First-principles data

Within PBEsol, tetragonal ScCu3 [I4/mmm] is found to have a density of states within about 0.2 eV of the Fermi level of 0.451 states/eV per atom, a mean Fermi velocity of 5.008 10⁵ m/s, a Drude plasma energy (mean over directions) of 4.976 eV, a Drude plasma energy (in the basal plane) of 5.480 eV, a Drude plasma energy (along c) of 3.773 eV and a resistivity times mean free path, ρλ (mean over directions) of 11.37 10⁻¹⁶ Ω m². hexagonal Sn2AgTi6 [P-62m] was studied in BEEF-vdW, where its density of states within about 0.2 eV of the Fermi level equals 1.144 states/eV per atom. orthorhombic GaNi2Lu2 [Immm] was studied in r2SCAN, where its density of states within about 0.2 eV of the Fermi level equals 0.548 states/eV per atom, its shear modulus (Hill average) equals 44.33 GPa, its Young's modulus (Hill average) equals 117.2 GPa, its Poisson's ratio (Hill average) equals 0.322, its longitudinal speed of sound in a polycrystal equals 4.039 km/s and its transverse speed of sound in a polycrystal equals 2.069 km/s. cubic Cd5Y [F-43m] was studied in r2SCAN+SOC, where its density of states within about 0.2 eV of the Fermi level equals 0.447 states/eV per atom. Within HSE06, trigonal MoZrTa2P4 [P3m1] is found to have a density of states within about 0.2 eV of the Fermi level of 0.205 states/eV per atom. orthorhombic Ni2W [Immm] (ε_biax = -2% in the (001) plane) was studied in optB88-vdW, where its density of states within about 0.2 eV of the Fermi level equals 0.580 states/eV per atom and its mean Fermi velocity equals 4.214 10⁵ m/s. Within TM, Au4Al3 [I4/mmm] is found to have a density of states within about 0.2 eV of the Fermi level of 0.144 states/eV per atom. Within PBEsol, HfNiCuIn [F-43m] is found to have a density of states within about 0.2 eV of the Fermi level of 0.421 states/eV per atom and a mean Fermi velocity of 4.391 10⁵ m/s. Ca2LuWO6 [C2/m] was studied in AM05, where its density of states within about 0.2 eV of the Fermi level equals 0.428 states/eV per atom. Within OFR2, trigonal MoVN [P31m] is found to have a density of states within about 0.2 eV of the Fermi level of 0.783 states/eV per atom. AlB2-type VB2 [P6/mmm] (+3% uniaxial deformation along [0001]) was studied in PBEsol, where its density of states within about 0.2 eV of the Fermi level equals 0.438 states/eV per atom, its mean Fermi velocity equals 4.662 10⁵ m/s, its energy relative to the unstrained cell equals 9.454 meV/atom and its uniaxial stress, positive in tension equals 13.22 GPa. tetragonal TaTiGe [I4/mmm] was studied in HSE06, where its density of states within about 0.2 eV of the Fermi level equals 0.393 states/eV per atom. Within HSE06, VP2 [C2/m] (+1.6% uniaxial strain along [001], other dimensions held) is found to have a density of states within about 0.2 eV of the Fermi level of 0.059 states/eV per atom, an energy relative to the unstrained cell of 3.999 meV/atom and a uniaxial stress, positive in tension of 5.945 GPa. cubic TaRbF3 [Pm-3m] (ε_biax = -2.25% in the (001) plane) was studied in PBEsol, where its density of states within about 0.2 eV of the Fermi level equals 0.994 states/eV per atom and its mean in-plane stress, positive in tension equals -3.321 GPa. hexagonal WCdN2 [P6_3mc] (with the lattice vectors of ZnWN2) was studied in r2SCAN+SOC, where its density of states within about 0.2 eV of the Fermi level equals 0.045 states/eV per atom. tetragonal CuRuHfSi2 [I-4m2] (ε_biax = +1.5% in the (001) plane) was studied in optB86b-vdW, where its density of states within about 0.2 eV of the Fermi level equals 0.642 states/eV per atom.